Q: What does r²SCAN give for Hf5MoZn4 [P4/mmm]?
A: The bulk modulus is 129 GPa.

Q: What does r²SCAN give for infinite-layer SrCuO2?
A: The bulk modulus is 124 GPa.

Task: estimate the r²SCAN result for CaNi3Cu2 [P6/mmm].
Answer: bulk modulus 126 GPa

Q: What does r2SCAN+rVV10 give for Ba12Pt5Ag [C2/m]?
A: The bulk modulus is 15 GPa.

Q: What does r²SCAN give for Rb3(CO3)F [R-3c]?
A: The bulk modulus is 29 GPa.

Task: estimate the r²SCAN result for YScTi2Ge2 [P4mm].
Answer: bulk modulus 96 GPa

Task: estimate the r2SCAN+rVV10 result for C12H17FN2O3 [P-1].
Answer: bulk modulus 13 GPa

Q: What does r²SCAN give for YAuOS [P2221]?
A: The bulk modulus is 70 GPa.

Task: estimate the r2SCAN+rVV10 result for YScSbTe [R3m].
Answer: bulk modulus 67 GPa

Task: estimate the r²SCAN result for ZnCrTiS4 [Imma].
Answer: bulk modulus 90 GPa

Q: What does r2SCAN+U give for (VO)3(AsO4)2·2H2O [P-1]?
A: The bulk modulus is 79 GPa.

Task: estimate the r²SCAN result for Ca11Fe2N10 [Cm].
Answer: bulk modulus 59 GPa